Within DFT-r2SCAN, Sr2ZrRuO6 [I4/m] is found to have a lattice parameter a of 5.667 angstrom and a lattice constant c of 8.123 angstrom.
wurtzite CdO [P63mc] was studied in DFT-PBEsol, where its lattice parameter a equals 3.638 angstrom, its lattice constant c equals 5.687 angstrom, its ρ equals 6.544 g/cm³, its average distance from each atom to its closest neighbor equals 2.192 angstrom and its minimum interatomic distance equals 2.192 angstrom. In the lab, CdO (cubic, Fm-3m) shows a density of 8150 kg/m³ (298 K).
Within DFT-r2SCAN, an antimony substitutional on tin (next to 6 S) in rhombohedral Sn$_{2}$S$_{3}$Se [#166] (Sb doping level: 6.25%) is found to have a lattice parameter a of 7.519 angstrom and a lattice constant c of 18.02 angstrom.
Within DFT-r2SCAN, Cd5Hg2SeTe6 [Imm2] is found to have a lattice parameter a of 4.602 angstrom, a b-axis length of 32.19 angstrom and a lattice constant c of 6.489 angstrom.